Simulation summary

Crystal; System; Functional; Remark; Result
Ir(hfac)(CO)2(ads) → Ir(CF3C(O)CC(CF3)O)(CO)2(ads) + H(ads) on Ir(111) bearing 5.6 NH per square nanometre; 1.61 nm² cell, hfac: hexafluoroacetylacetonate; harmonic transition-state theory on RPBE//rev-vdW-DF2; "the layer has a lower arrangement that the search missed; the barrier may be too high, as the path starts above the reactants' lowest state; counts from the reactant's rearranged layer; the top may be too high, as its layer is in a higher form than the reactant's; the search may have missed a lower arrangement of the layer; may be too fast, as any rise to the separated fragments isn't counted"; log10 of the reactive sticking coefficient at 300 °C, neglecting site blocking by the layer -25.3
thermal MoOCl4/SiH3CH3 ALD of MoSi2 on tetragonal MoSi2(110) with Mo/Si termination; doses: 10 Pa for 2 s then 100 Pa for 10 s, with 5 s purges; a mean-field microkinetic model on RPBE//rev-vdW-DF2 (worse than guessing on published processes); "this model missed its lab check; some by-products' volatility is assumed; no growth of MoSi2, with solid C favoured; that may be false, as this functional puts deposition too far uphill"; "net growth per cycle (GPC) of Mo at 200 °C 0.00 atoms/nm²; net growth per cycle (GPC) of Si at 200 °C 0.00 atoms/nm²"